Simulation summary

A neutral Au vacancy in NaLiAu2Ge2 (Imm2) (24-atom cell, from the pure elements) was studied in PBE (remark: doubtful: it includes the strain energy of another functional's geometry), where its E<sub>f</sub> equals 1.16 eV.
A 2D slab of Cl<sub>2</sub>Co was studied in PBE, where its IP equals 6.31 eV.
A (110)-oriented film of NiW (~9 Å thick) was studied in PBEsol, where its theoretical band gap equals 0.00 eV.
Within PBE, a neutral missing aluminum atom in AlInSe<sub>3</sub> (R3c) (30 atoms/cell) is found to have a mean outward NN displacement Δr around the defect of 0.052 Å and a largest host-atom relaxation distance of 0.234 Å.
A neutral N vacancy (3-fold site) in Al2InN3 (Cmc21) (48-atom cell, from the pure elements) was studied in r2SCAN+D3(BJ) (remark: doubtful: it includes the strain energy of another functional's geometry), where its E<sub>f</sub> equals 5.15 eV.
Selenium substituting for carbon in CNTi<sub>2</sub> (P4/mmm) (1 out of 8) was studied in PBEsol, where its DOS within ~0.4 eV of E<sub>F</sub> equals 0.349 states/eV per atom.
ordered ZnS0.25Se0.25Te0.5 (P3m1) was studied in PBEsol (remark: without LO-TO splitting), where its maximum zone-center phonon frequency (no LO-TO splitting) equals 310 1/cm.
Within r²SCAN, GaIn<sub>2</sub>N<sub>3</sub> (P3m1) is found to have a theoretical largest energy gap near the Fermi level of 0.250 eV and a theoretical gap between the highest occupied and lowest unoccupied levels of 0.250 eV.
A neutral F interstitial in GeSiO4 (Cmmm) (24-atom cell, from the pure elements) was studied in PBE (remark: doubtful: it includes the strain energy of another functional's geometry), where its E<sub>f</sub> equals 4.24 eV.
Within revTPSS, a 2D slab of As<sub>2</sub>SSe<sub>2</sub> (remark: doubtful: it includes the strain energy of another functional's geometry) is found to have a mixing enthalpy ΔH<sub>mix</sub> with respect to As<sub>2</sub>Se<sub>3</sub> and As<sub>2</sub>S<sub>3</sub> in the same 2D structure of -3.988 meV per atom.
AgBiBr<sub>6</sub>CsRb (P4mm) was studied in r²SCAN (remark: doubtful), where its DOS within ~0.4 eV of E<sub>F</sub> equals 0.095 states/eV per atom.
Within r²SCAN, TaSbO5 (Pm) is found to have a theoretical band gap of 2.09 eV.
Within RPBE, AgNaO(110) (F-43m) (film 6.0 angstroms in thickness) is found to have an IP of 3.73 eV.
In4BrClI2 (Cm) was studied in LDA (VWN) (remark: doubtful: it includes the strain energy of another functional's geometry), where its mixing enthalpy with respect to C2/m In<sub>2</sub>ClI and C2/m In<sub>2</sub>BrI equals 2.202 meV per atom.
Within RPBE, selenium substituting for iodine in Cl<sub>3</sub>CsIRb<sub>3</sub> (Pm-3m) (1 out of 4) (remark: doubtful: it includes the strain energy of another functional's geometry) is found to have a substitutional energy of 2.31 eV.
Within LDA, a 2D slab of ordered Bi<sub>2</sub>S<sub>1.5</sub>Te<sub>1.5</sub> (C2/m) (1-layer) (remark: doubtful: it includes the strain energy of another functional's geometry) is found to have an enthalpy of formation of -0.27 eV per atom.
ordered Mg<sub>0.5</sub>Zn<sub>0.5</sub>O (R3m) (+0.8% biaxial strain in the (0001) plane ({111} of the parent cubic lattice)) was studied in PBE, where its a equals 3.297 Å and its lattice parameter c equals 15.82 Å.
Within EAM (force field), AuPdPt<sub>2</sub> (Pmm2) is found to have a mean atomic volume of 15.5 Å^3/atom.
Within PET-MAD-S 1.6 (machine-learned potential), Ta4Zn5 (I4/mmm) is found to have an arithmetic mean of the Voigt and Reuss shear moduli of 63.37 GPa, a Young's modulus E in the Hill approximation of 165.1 GPa, an elastic modulus C<sub>11</sub> of 200.0 GPa, an elastic modulus C<sub>12</sub> of 89.06 GPa, an elastic modulus C<sub>13</sub> of 116.7 GPa and an elastic modulus C<sub>33</sub> of 214.4 GPa.
Within PBEsol, the (11-20) surface of WMo2N3 (P-6m2) (7.1 Å film) is found to have an average nearest-neighbor distance of 2.096 Å, a film thickness t from the outermost nuclear positions of 5.562 Å and a separation of the closest pair of atoms of 2.044 Å.
Ta substituting for Zr in AlB2-type ZrB2 (P6/mmm) (1 in 8) was studied in MACE-MPA-0 (machine-learned potential), where its substitutional energy equals 0.69 eV.
Within PBE, Si substituting for Al (site 2 of 3) in Al2O3 (R-3) (1 in 16) is found to have a substitutional energy of 5.13 eV.
Within PET-MAD-S 1.6 (machine-learned potential), CuLaSb<sub>2</sub>(100) (P4/nmm) (film 8.7 angstroms in thickness) is found to have a surface energy of 0.74 J m-2.
A neutral missing tungsten atom in S<sub>3</sub>SeWZr (P3m1) (24-atom cell, μ<sub>i</sub> = μ<sub>i</sub>(pure element)) was studied in PET-MAD-S 1.6 (machine-learned potential) (remark: doubtful: it includes the strain energy of another functional's geometry), where its E<sub>f</sub> equals 4.92 eV.
Within MACE-MPA-0 (machine-learned potential), a neutral missing gallium atom in Ga<sub>3</sub>LaPd<sub>2</sub> (P6/mmm) (36-atom cell, μ<sub>i</sub> = μ<sub>i</sub>(pure element)) is found to have an E<sub>f</sub> of 1.15 eV.
Within r2SCAN+D3(BJ), the (100) surface of GaSb (I-4m2) (10.9 Å film) is found to have a DOS within ~0.2 eV of E<sub>F</sub> of 0.333 states/eV per atom.
Within PBE, hcp Pd(0001) (film 18.5 angstroms in thickness) is found to have a surface energy of 1.25 J m-2. When Pd (fcc, Fm-3m) is measured, the mean surface energy is 2.1 J/m².
Fe<sub>2</sub>Mn<sub>2</sub>NbTi (Cmc2<sub>1</sub>) was studied in PBEsol (remark: doubtful: it includes the strain energy of another functional's geometry), where its mixing enthalpy with respect to P63mc TiNbFe<sub>4</sub> and P63mc TiNbMn<sub>4</sub> equals 5.555 meV per atom.
Within PET-OMat-S (machine-learned potential), B2 CsI is found to have an enthalpy of formation of -1.64 eV per atom. In experiments on CsI (Pm-3m), the formation enthalpy is -83.9 kcal/mol (298 K).
Ca<sub>2</sub>O<sub>4</sub>Pb(010) (Pbam) (film 4.9 angstroms in thickness) was studied in MS2, where its IP equals 4.99 eV.
The (110) surface of HfCu (Pm-3m) (6.8 Å film) was studied in PBE (remark: doubtful: it includes the strain energy of another functional's geometry), where its surface energy equals 1.76 J m-2.
Within MACE-MPA-0 (machine-learned potential), Ga2Al2N3P (P3m1) is found to have an arithmetic mean of the Voigt and Reuss shear moduli of 71.12 GPa, a Young's modulus E in the Hill approximation of 181.3 GPa, an elastic modulus C<sub>11</sub> of 222.7 GPa, an elastic modulus C<sub>12</sub> of 82.65 GPa, an elastic modulus C<sub>13</sub> of 81.79 GPa and an elastic modulus C<sub>33</sub> of 276.5 GPa.